{"formula": "amorphous Sb24Si20S56", "xc": "r2SCAN+D3", "remark": "a learned potential made the glass", "formation energy E_f [eV per atom]": -0.432}
{"formula": "a-As5S75Si20", "xc": "r2SCAN+D3", "remark": "a learned potential made the glass", "formation energy E_f [eV per atom]": -0.382}
{"formula": "a-As40Se48Te12", "xc": "r2SCAN+D3", "remark": "a learned potential made the glass", "formation energy E_f [eV per atom]": 0.00695}
{"formula": "a-Si0.71Al0.29O1.855", "xc": "DFT-r2SCAN", "remark": "a learned potential made the glass", "formation energy E_f [eV per atom]": -2.949}
{"formula": "a-Se0.5As0.4Sb0.1", "xc": "r2SCAN+D3", "remark": "a learned potential made the glass", "formation energy E_f [eV per atom]": -0.0427}
{"formula": "a-Ga15Ge20S45Si20", "xc": "r2SCAN+D3", "remark": "a learned potential made the glass", "formation energy E_f [eV per atom]": -0.333}
{"formula": "a-Si0.595Al0.405O1.797", "xc": "DFT-r2SCAN", "remark": "a learned potential made the glass", "formation energy E_f [eV per atom]": -2.956}
{"formula": "a-Si0.73La0.2Ta0.07O1.935", "xc": "DFT-r2SCAN", "remark": "a learned potential made the glass", "formation energy E_f [eV per atom]": -3.075}
{"formula": "amorphous Ge21.5Sb14S64.5", "xc": "r2SCAN+D3", "remark": "a learned potential made the glass", "formation energy E_f [eV per atom]": -0.261}
{"formula": "a-Si0.535Al0.405Ti0.06O1.797", "xc": "DFT-r2SCAN", "remark": "a learned potential made the glass", "formation energy E_f [eV per atom]": -2.982}
{"formula": "a-As27Ga11Ge18Se7.9Te36.1", "xc": "r2SCAN+D3", "remark": "a learned potential made the glass", "formation energy E_f [eV per atom]": -0.0397}